Computed values

Calculations on a phosphorus atom occupying a germanium lattice site (next to 4 Pb) in SnPb2CGe2 (P3m1, trigonal) (dopant: P, 25%) with DFT (PBEsol) yield a density of states within about 0.4 eV of the Fermi level of 0.311 states/eV per atom.

Calculations on Fe2Co3Ni3 (P-4m2, tetragonal) with DFT (PBEsol) yield a density of states within about 0.4 eV of the Fermi level of 0.888 states/eV per atom and a largest spin moment on one atom of 2.686 μB.

With AM05, we obtain for an indium atom occupying a cadmium lattice site in Li2CdPd (Fm-3m, cubic) (dopant: In, 12.5%) (remark: doubtful) a density of states within about 0.4 eV of the Fermi level of 0.318 states/eV per atom.

With r2SCAN meta-GGA, we obtain for CoNiCu2 (Pmm2, orthorhombic) a density of states within about 0.4 eV of the Fermi level of 0.793 states/eV per atom, a spin polarisation near the Fermi level of -54.03 % and a largest spin moment on one atom of 1.977 μB.